Simulation summary

Formula	Method	Remark	dTS(C–C) of the breaking bond [angstrom]	Q_ads^TS (Bader, net) [e]	ΔE_ZPE‡ for the forward reaction [eV]
cyclo[C(CH)CCCHCH]* → CHC(C)CHCHC* on Al-terminated Ni₂Al₃(101̄1)	rev-vdW-DF2	the saddle has no imaginary mode on a rigid slab; the barrier may be too low, as DFT didn't follow the whole path	2.45	-4.26	-0.06